Calculated properties

| Formula | Symmetry | Case | Method | Remark | Result |
|---|---|---|---|---|---|
| RuSi2 | Cmce, orthorhombic | - | G₀W₀@r²SCAN (with r²SCAN's spin-orbit coupling added) | - | theoretical least direct gap by G0W0 with spin-orbit coupling 1.02 eV; theoretical excess of the least direct gap over the band gap by G0W0 with spin-orbit coupling 0.00 eV |
| AlSb | F-43m, cubic | - | r²SCAN with independent particles and HSE06's gap, where absorption reaches 1 per μm | by direct transitions alone, 0.52 eV above the indirect gap | photon energy at which absorption reaches 1 per μm 2.29 eV |
| ScFeAl | Amm2, orthorhombic | - | DFT-r2SCAN | - | volume 16.2 Å³ per atom |
| V2SiO4 | Fd-3m, cubic | - | Boltzmann equation in r²SCAN+U | without scattering by spins | ratio of the best direction's lattice thermal conductivity to the worst's at 300 K by the Boltzmann equation in r2SCAN+U 1.00; lattice thermal conductivity in its worst direction at 300 K by the Boltzmann equation in r2SCAN+U 39.59 W/(m K); mean lattice thermal conductivity at 300 K by the Boltzmann equation in r2SCAN+U 39.59 W/(m K) |
| Fe2Co3Ge | P-3m1, trigonal | - | DFT-r2SCAN | - | net moment 1.83 μB per atom |
| SrSiN2 | P21/c, monoclinic | - | DFT-r2SCAN | - | density 4.33 g/cm³; energy above competing phases -90 meV/atom; cohesive energy 5.40 eV/atom |
| wurtzite-derived MgGeN2 | - | - | DFT-r2SCAN | - | static permittivity 8.7 |
| Sr2CuO2Br | R-3m, rhombohedral | - | DFT-HSE06 | - | energy of formation -2.17 eV per atom |
| NaGd2Te3 | C2/m, monoclinic | temperature: 300 | Boltzmann equation in PET-OMat, on a structure that the potential relaxed and DFT didn't | - | mean width of the phonons, as a share of their frequency, at 300 K by the Boltzmann equation in a learned potential 2.50 %; share of the heat-carrying phonons' scattering that is by four-phonon collisions at 300 K by the Boltzmann equation in a learned potential 10.2 %; free path beyond which half of the heat is carried at 300 K by the Boltzmann equation in a learned potential 61.7 nm |
| Y4Pd3Al16(203) surface | P4/mmm, tetragonal | - | DFT-r2SCAN | - | surface energy 1.37 J/m² |
| Sr2YSbO6 | P21/c, monoclinic | - | DFT-r2SCAN | - | theoretical Kane energy of the transition across the least direct gap 0.00 eV |
| Ho3Ag4Sn4 | Immm | - | DFT-r2SCAN | 4f moments left out | net moment 0.00 μB per atom |
| ScGaO3 | Pnma, orthorhombic | - | DFT-r2SCAN | - | energy of formation -2.92 eV per atom |
| GaSiP | Imm2, orthorhombic | - | r²SCAN+rVV10, Reuss's bound at 300 K | - | Reuss bulk modulus at 300 K by r2SCAN 88.3 GPa |
| Zn2NBr | Pna21 | - | DFT-r2SCAN | - | volume 18.0 Å³ per atom |
| RbLa2CuS4 | Cmcm | - | Boltzmann equation in r²SCAN | - | share of the lattice thermal conductivity that is tunnelling between modes at 300 K by the Boltzmann equation in r2SCAN 9.58 %; ratio of the best direction's lattice thermal conductivity to the worst's at 300 K by the Boltzmann equation in r2SCAN 1.61; lattice thermal conductivity in r2SCAN at 300 K in the worst direction 1.34 W/(m K); mean width of the phonons, as a share of their frequency, at 300 K by the Boltzmann equation in r2SCAN 4.13 %; mean lattice thermal conductivity at 300 K by the Boltzmann equation in r2SCAN 1.70 W/(m K) |